Calculated properties

Formula; Space group; System; Functional; Ballistic conductance per unit area across the (001) plane [×10¹⁵ S/m²]; Ballistic conductance per unit area across the (100) plane [×10¹⁵ S/m²]; Ballistic conductance per unit area across the (010) plane [×10¹⁵ S/m²]; Ballistic conductance per unit area across the (110) plane [×10¹⁵ S/m²]; Ballistic conductance per unit area across the (101) plane [×10¹⁵ S/m²]; Ballistic conductance per unit area across the (011) plane [×10¹⁵ S/m²]
LiCaSi₂; #62; r2SCAN cell and atomic positions, with c > a > b; GGA-PBEsol; 0.205; 0.229; 0.366; 0.360; 0.220; 0.355